the reaction SiN(C(CH3)(NCH3))(CH3)* → Me-amd* + Si* on Co/Si-terminated CoSi2(110), Me-amd: N,N'-dimethylacetamidinate; harmonic transition-state theory on r2SCAN+rVV10//rev-vdW-DF2 (remark: the same calculation in rev-vdW-DF2 missed its lab check on barriers); log10 of the forward rate constant in s⁻¹ (200 °C) 3.4; log10 of the forward rate constant in s⁻¹ (300 °C) 4.9; log10 of the forward rate constant in s⁻¹ (400 °C) 5.9; log10 of the backward rate constant in s⁻¹ (300 °C, per site at unit coverages) 7.0
non-crystalline In–Ga–Zn oxide with [In]:[Ga]:[Zn] = 1:3:6, Zn atom (bonded to 4 O; 1.91 Å from the defect) at an O vacancy with one H 3.6 Å away (charge -1; as H on metal; the missing O was bonded to 4 Zn; the metals nearest to the vacant site are Zn at 1.6 Å, In at 1.6 Å, Zn at 1.9 Å, Zn at 3.3 Å and Zn at 3.5 Å); DFT (r2SCAN) (remark: such values missed their lab check; a learned potential made the glass; metals trap two of the electrons, and in HSE06 such forms are almost never as stable as charge +1; the sign means little, as η is near 1); quadrupole coupling C_Q of ⁶⁷Zn -20.3 MHz; field-gradient asymmetry η 0.95